First-principles data

compound  case  method  remark  ΔG(separated reactants → reactant complex) at 25 °C [kJ/mol]  Gibbs free energy of the intermediate (bond cleaved, new group on the central atom) relative to the separated reactants at 25 °C [kJ/mol]  relative Gibbs energy of TS2 (hydrogen transfer, 25 °C, separated reactants as zero) [kJ/mol]  ΔG(separated reactants → product complex) at 25 °C [kJ/mol]
nucleophilic cleavage of the Ge–H bond in Ge(GeH3)2(OH)–H (a cluster model for Ge) by the F⁻ anion in aqueous media  reactants plus 3 explicit H2O, etchant conc. 1 M, direct non-adduct route  ωB97M-V/C-PCM//B3LYP-D4  this method missed its lab check  28.0  140.1  142.4  35.2